Calculated properties

amorphous In-Ga oxide (In:Ga = 2:1), O atom (bonded to 3 In; 2.89 Å from the defect) at interstitial H (charge -1; as H on metal; nearest metals In at 1.7 Å, In at 2.7 Å, In at 2.9 Å, In at 3.3 Å and In at 3.4 Å) by r²SCAN (remark: such values missed their lab check; a learned potential made the glass; usually not the lowest form at this charge; includes a lasting rearrangement of the glass) -> quadrupole coupling C_Q of ¹⁷O 4.57 MHz, field-gradient asymmetry η 0.23
amorphous GeSe2, reaction Ge-Se + HCl → Ge-Cl + H-Se of one molecule with one Ge-Se bond, lowest found in a search over such bonds by PBE0-D3(BJ) on r2SCAN+rVV10 geometries (remark: barely checked against measurements; a learned potential made the glass; probably about 0.2 eV too low, to judge by coupled cluster on molecules) -> transition-state energy (relative to the free gas and the empty glass) 0.17 eV
pristine Co(0001), F atom (in F2S; bonded to S; one of 2 alike) of reacted SF4 (split into F2S (on Co) and 2 × F (on Co)), coverage 1.19 × 10¹⁴ cm⁻² by r2SCAN ΔSCF on r2SCAN+rVV10 geometries (remark: not checked against measurements; other products may be lower) -> core-level F 1s binding-energy shift (relative to F bonded to S in gaseous SF4, a mean over 4 such atoms, after adding the adsorbate-free surface's work function) -4.52 eV, initial-state part of the F 1s shift (relative to F bonded to S in gaseous SF4, a mean over 4 such atoms, after adding the adsorbate-free surface's work function) -0.73 eV, final-state (screening) part of the F 1s shift (relative to F bonded to S in gaseous SF4, a mean over 4 such atoms, after adding the adsorbate-free surface's work function) -3.79 eV
otherwise clean Si0.75Ge0.25(001)-2×1, band of the Si-Cl stretch of Cl bonded to Si (one mode per cell) at the reacting site before the step Cl* + H* → HCl(g) (at the two atoms of one dimer (Si-Cl and Si-H)), cell area 2.4 nm² by PBEsol -> harmonic wavenumber 507 cm-1
rutile (titanium dioxide), Ti vacancy, total magnetization (μB): 1 for q = -3, 0 for q = -4 by r²SCAN (remark: one charge is never the lowest (negative U); one charge would lose its carrier to a band; depends on the cell's size; such barriers missed their lab check, and real ones can be far lower) -> classical capture barrier from the configuration-coordinate curves (electron capture at charge -3) 0.35 eV
interstitial hydrogen near the interface between amorphous HfO₂ and the underlying amorphous Al₂O₃, distance to interface 1 = 1.1 Å, in a-Al₂O₃, CN(O) = 1 at q = +1, CN(Al) = 1 and CN(Hf) = 1 at q = -1 by HSE06 (remark: one site in one model; its depth differs with its charge; this method missed its lab check) -> transition level above valence band of amorphous HfO2 (+1/-1) 3.78 eV, transition level below conduction band of amorphous HfO2 (+1/-1) 1.77 eV, transition level above valence band of amorphous Al2O3 (+1/-1) 3.89 eV, transition level below conduction band of amorphous Al2O3 (+1/-1) 1.55 eV
hydroxylated monoclinic HfO₂(1̄11) with 2.3 terminal OH and 2.3 bridging OH per nm², after 3.1 exchanges per nm² of OH for Cl, one impact of a neutral 25 eV Ar atom, incidence along the normal, b = 1.87 Å to O at the top and b = 0.10 Å to Hf at depth 1.0 Å below the top, aimed 0.1 Å from the highest Hf atom, slab at 0 K, depths referenced to the host's highest atom, positive below, negative above by r2SCAN molecular dynamics (remark: one trajectory, not a mean) -> depth of the projectile (at 36.8 fs) -0.60 Å, depth of the projectile (at 47 fs) -1.19 Å, depth of the projectile (at 56 fs) -1.80 Å, depth of the projectile (at 65 fs) -2.41 Å, depth of the projectile (at 74 fs) -3.02 Å
fluorinated m-ZrO₂(1̄11) (18.0 F/nm²), recoil ejection of F from the surface, single recoil event of 7.175 eV, outermost F knocked outward at 0° to the surface normal, 1 F-Zr bond to the substrate, 1.33 nm² supercell at 0 K by r2SCAN molecular dynamics -> rise of the F (at 6.56 fs) 0.54 Å, rise of the F (at 14.32 fs) 1.07 Å, rise of the F (at 22.14 fs) 1.50 Å, rise of the F (at 33.57 fs) 2.03 Å, rise of the F (at 47.31 fs) 2.55 Å, rise of the F (at 62.81 fs) 3.07 Å
third transition state in the aqueous cleavage of the Si-H bond of SiF3-H by OH⁻ with N(CH3)4⁺, 3 further explicit waters, etchant at 1 mol/L, its parts already together, associative path; at this point: Si-H breaks and 3 H transfers by ωB97M-V/SMD//B3LYP-D4 -> Si-H Wiberg bond order (bond to the leaving group) 0.44, intrinsic atomic orbital charge on the central Si 1.82 e, intrinsic atomic orbital charge on the leaving H -0.32 e
decomposition of MoO₂Br₂* into MoOBr₂* and O* over the Mo/Si-terminated (110) facet of MoSi₂ in its tetragonal phase by r2SCAN+rVV10//rev-vdW-DF2 (remark: the same calculation in rev-vdW-DF2 missed its lab check; it probably has a faster way to split; no saddle, as the path falls straight to the products) -> energy of the proposed path's top above the adsorbed reactant 0.07 eV, energy of the proposed path's top relative to the gas-phase reactant -4.14 eV
4H-SiC in P63mc, Al on Si's site next to Al on Si's site, on the quasi-cubic site of Si and the quasi-cubic site of Si, net spin 2 μB at charge 0 and 1 μB at charge -1, in a metastable form at charge -1 by HISS (remark: the spin is unsure; from an extrapolated curve; such barriers missed their lab check, and real ones can be far lower) -> classical capture barrier from the configuration-coordinate curves (hole capture at charge -1) 0.00 eV
α-Al2O3 in R-3c, Cu on Al's site, net spin 1 μB at charge -1 and 0 μB at charge -2 by HISS (remark: this method missed its lab check) -> transition level above valence band (-1/-2) 5.66 eV, transition level below conduction band (-1/-2) 3.78 eV
amorphous HfO2 on amorphous In3GaZn2O8, In atom (bonded to 6 O at 2.16 to 2.36 Å; 1.7 Å from the defect's centre; 1.0 Å into the amorphous In3GaZn2O8 from the interface) at an O vacancy with added 2 H (charge +4; at the interface) in a stack by HSE06 ΔSCF (remark: atoms' shifts narrowly missed their lab check; one small model of the interface; includes a wider rearrangement of the stack; the passivant doesn't stay bonded at the defect) -> core-level In 3d binding-energy shift (relative to the same atom without the defect) 1.10 eV
B–O bond cleavage in B(OH)₂-OSi(OH)₃ (a borosilicate glass cluster model) by OH⁻ in aqueous solution, no additional explicit waters, 1 M etchant, associative pathway by ωB97M-V/SMD//B3LYP-D4 (remark: this method missed its lab check; with so few waters the separated reactants lie too high, so the etchant seems too reactive) -> electronic energy of the reactant complex relative to the separated reactants -106.2 kJ/mol, electronic energy of the first transition state relative to the separated reactants (B-O forms and H transfer) -70.2 kJ/mol, electronic energy of the intermediate relative to the separated reactants (adduct) -117.5 kJ/mol, electronic energy of the second transition state relative to the separated reactants (B-O breaks) -62.9 kJ/mol, electronic energy of the product complex relative to the separated reactants -104.7 kJ/mol
a shorted capacitor of polar (Pca21) Hf0.5Zr0.5O2 (001) on Ti-ended TiN(111) and under Au(111), 8 cation planes thick, ordered alloy, rock-salt TiN and fcc Au strained to fit the film, abrupt single-domain model, polarization counted from cubic fluorite, at the top electrode by PBEsol on r2SCAN+rVV10 geometries (remark: the same calculation in r2SCAN+rVV10 missed its lab check; an electrode reconstructed; includes any change in the interface's bonding) -> change in the electron barrier on polarization switching (pointing away from the electrode minus toward it) -1.00 eV
MgZn₇Se₈ (magnesium zinc selenide) in F4̄3m, No. 216, Si replacing Se, ordered alloy, 16e site, CN = 4 (Zn), mean bond 2.47 Å by r2SCAN with HSE06 band edges (remark: a further charge may be stable; a charge may not be stable) -> highest stable charge 4 e